DFT results

formula  symmetry  functional  calculated minimum direct band gap [eV]  mass density [g/cc]  energy relative to the most stable decomposition products [meV per atom]
Cu2HgGeSe3S  Cm  DFT-HSE06  0.68  6.15  6